We ran r2SCAN+rVV10 on LiBaNpSe3 (Cmcm) and found that its n-type DOS effective mass is 0.28 m_0, its effective DOS Nc (T = 300 K) is 3.7e+18 cm^-3, its energy offset of the next same-spin conduction band is 0.63 eV, its energy separation to the opposite-spin conduction band minimum is 0.35 eV, its mh is 2.3 m_0 and its density of states effective mass of holes is 1.6 m_0.
We ran r2SCAN+rVV10 on osmium tetraoxide (OsO4) (#121) and found that its n-type DOS effective mass is 2.1 m_0, its effective DOS Nc (T = 300 K) is 7.7e+19 cm^-3, its gap to the next-higher conduction band is 0.01 eV, its mh is 6.8 m_0, its density of states effective mass of holes is 13 m_0 and its effective density of states in the valence band at 300 K is 1.1e+21 cm^-3.
When NaSi3BO8 (#2) is calculated with DFT (r2SCAN), the n-type DOS effective mass is 0.51 m_0, the effective DOS Nc (T = 300 K) is 9.2e+18 cm^-3, the gap to the next-higher conduction band is 2.35 eV, the mh is 19 m_0, the density of states effective mass of holes is 12 m_0 and the effective density of states in the valence band at 300 K is 1e+21 cm^-3.
We ran r2SCAN+rVV10 on NH4La(C2O4)(SO4)·H2O (#14) and found that its n-type DOS effective mass is 5.1 m_0, its effective DOS Nc (T = 300 K) is 2.9e+20 cm^-3, its gap to the next-higher conduction band is 0.00 eV, its mh is 19 m_0, its density of states effective mass of holes is 14 m_0 and its effective density of states in the valence band at 300 K is 1.4e+21 cm^-3.
We ran r2SCAN+rVV10 on C11H7ClFN3O (#9) and found that its n-type DOS effective mass is 5.8 m_0, its effective DOS Nc (T = 300 K) is 3.5e+20 cm^-3, its gap to the next-higher conduction band is 0.00 eV, its mh is 5.0 m_0, its density of states effective mass of holes is 5.1 m_0 and its effective density of states in the valence band at 300 K is 2.9e+20 cm^-3.
We ran r2SCAN+U on FrRa2Co2F9 (#160) and found that its n-type DOS effective mass is 22 m_0, its effective DOS Nc (T = 300 K) is 2.6e+21 cm^-3, its energy offset of the next same-spin conduction band is 0.87 eV, its energy separation to the opposite-spin conduction band minimum is 0.02 eV, its density of states effective mass of holes is 28 m_0 and its effective density of states in the valence band at 300 K is 3.8e+21 cm^-3.
We ran r2SCAN+rVV10 on C8H10N2O7S (#2) and found that its n-type DOS effective mass is 14 m_0, its effective DOS Nc (T = 300 K) is 1.3e+21 cm^-3, its gap to the next-higher conduction band is 0.02 eV, its mh is 7.8 m_0, its density of states effective mass of holes is 9.9 m_0 and its effective density of states in the valence band at 300 K is 7.8e+20 cm^-3.
We ran DFT (r2SCAN) on W3TeO12 (#1) and found that its n-type DOS effective mass is 0.67 m_0, its effective DOS Nc (T = 300 K) is 1.4e+19 cm^-3, its gap to the next-higher conduction band is 0.60 eV, its mh is 3.3 m_0, its density of states effective mass of holes is 4.8 m_0 and its effective density of states in the valence band at 300 K is 2.6e+20 cm^-3.
We ran DFT (r2SCAN) on CuPtF6 (#2) and found that its n-type DOS effective mass is 13 m_0, its effective DOS Nc (T = 300 K) is 1.2e+21 cm^-3, its energy offset of the next same-spin conduction band is 0.00 eV, its energy separation to the opposite-spin conduction band minimum is 1.29 eV, its mh is 35 m_0 and its density of states effective mass of holes is 13 m_0.
When Mg14FeAlO16 (#47) is calculated with r2SCAN+U, the n-type DOS effective mass is 0.37 m_0, the effective DOS Nc (T = 300 K) is 5.7e+18 cm^-3, the energy offset of the next same-spin conduction band is 2.33 eV, the mh is 6.0 m_0, the density of states effective mass of holes is 8.5 m_0 and the effective density of states in the valence band at 300 K is 6.2e+20 cm^-3.
When Na3LaTi2Nb2O12 (#5) is calculated with DFT (r2SCAN), the n-type DOS effective mass is 1.8 m_0, the effective DOS Nc (T = 300 K) is 5.9e+19 cm^-3, the gap to the next-higher conduction band is 0.41 eV, the mh is 2.0 m_0, the density of states effective mass of holes is 5.1 m_0 and the effective density of states in the valence band at 300 K is 2.9e+20 cm^-3.
When Na3Th(PO4)(P2O7) (#2) is calculated with DFT (r2SCAN), the n-type DOS effective mass is 29 m_0, the effective DOS Nc (T = 300 K) is 3.9e+21 cm^-3, the gap to the next-higher conduction band is 0.01 eV, the mh is 8.3 m_0, the density of states effective mass of holes is 9.6 m_0 and the effective density of states in the valence band at 300 K is 7.4e+20 cm^-3.